{"formula": "ScYAl2O6", "sg": "P-3m1", "xc": "SevenNet-0 (machine-learned potential)", "average volume per atom [Å^3/atom]": 11.3}